Within DFT (PBEsol), a sheet of NiPS3 (remark: not the ground state) is found to have a workfunction of 5.1 eV.

Within DFT-LDA, an isolated sheet of Sn2VS6 (+2% biaxial strain in its plane) is found to have a workfunction of 6.2 eV.

Within DFT (PBEsol), an isolated sheet of TaTiS2Te2 (+2% biaxial strain in its plane) is found to have a workfunction of 4.8 eV.

Within WC, an isolated sheet of SnPbNF (-1.2% biaxial strain in its plane) (remark: doubtful: it relaxed to a cell whose proportions differ from the given one's by over 8%) is found to have a workfunction of 4.9 eV.

Within r2SCAN meta-GGA, an isolated sheet of MoTe2 (molybdenum ditelluride) (+1.5% uniaxial strain in its plane, at right angles to a shortest lattice vector) is found to have a workfunction of 4.6 eV.

Within rev-vdW-DF2, an isolated sheet of NbSe2 (niobium diselenide) (+3% uniaxial strain along a shortest lattice vector) is found to have a workfunction of 5.1 eV.

Within DFT (PBE), an isolated sheet of CuCl2 (cupric chloride) (remark: doubtful) is found to have a workfunction of 6.5 eV.

Within optB86b-vdW, an isolated sheet of MoWTaS6 is found to have a workfunction of 5.9 eV.

An isolated sheet of Ga2SeTe2 was studied in HSE06 hybrid DFT (remark: doubtful: this k-mesh is coarse for a metal), where its workfunction equals 5.4 eV.

Within DFT (PBE), an isolated sheet of VAlSe4 (+1.5% biaxial strain in its plane) is found to have a workfunction of 5.6 eV.

Within AM05, a sheet of VSnS2Se2 (+1.5% uniaxial strain in its plane, at right angles to a shortest lattice vector, other dimensions held) is found to have a workfunction of 5.5 eV.

Within WC, an isolated sheet of ReMoS4 (+2.4% biaxial strain in its plane) is found to have a workfunction of 4.4 eV.